hafnium(IV) oxide (space group #137), valence-band holes / HSE06 + spin-orbit coupling / thermoelectric power (TEP) at 600 K with doping of 1e+18 per cubic centimetre: 860 μV/K / thermoelectric power (TEP) at 600 K with doping of 1e+19 per cubic centimetre: 662 μV/K / thermoelectric power (TEP) at 600 K with doping of 1e+20 per cubic centimetre: 464 μV/K / thermoelectric power (TEP) at 600 K with doping of 1e+21 per cubic centimetre: 270 μV/K
Ba3Sc(CO3)F7 (space group Cmcm), holes / HSE06 + spin-orbit coupling (remark: The holes are so heavy that they may hop rather than move in bands, which the calculation assumes) / thermoelectric power (TEP) at 600 K with doping of 1e+18 per cubic centimetre: 796 μV/K / thermoelectric power (TEP) at 600 K with doping of 1e+19 per cubic centimetre: 597 μV/K / thermoelectric power (TEP) at 600 K with doping of 1e+20 per cubic centimetre: 398 μV/K / thermoelectric power (TEP) at 600 K with doping of 1e+21 per cubic centimetre: 195 μV/K
strontium hydrogen selenite (space group #2), mobile electrons / HSE06 + spin-orbit coupling / thermoelectric power (TEP) at 600 K with doping of 1e+18 per cubic centimetre: -792 μV/K / thermoelectric power (TEP) at 600 K with doping of 1e+19 per cubic centimetre: -594 μV/K / thermoelectric power (TEP) at 600 K with doping of 1e+20 per cubic centimetre: -396 μV/K / thermoelectric power (TEP) at 600 K with doping of 1e+21 per cubic centimetre: -199 μV/K
Hg2CdZnS4 (space group #121), mobile electrons / r²SCAN + spin-orbit coupling (remark: The undoped crystal's own electrons and holes change the coefficient by 10 μV/K or more up to 10¹⁸ per cm³ at 900 K, and the second set's often at heavier doping and lower temperature too. Those values hang on the gap, and on giving electrons and holes the same relaxation time. r2SCAN usually makes a gap too narrow. HSE06 gives these bands a gap of 1.38 eV) / thermoelectric power (TEP) at 600 K with doping of 1e+18 per cubic centimetre: -297 μV/K / thermoelectric power (TEP) at 600 K with doping of 1e+19 per cubic centimetre: -129 μV/K / thermoelectric power (TEP) at 600 K with doping of 1e+20 per cubic centimetre: -44 μV/K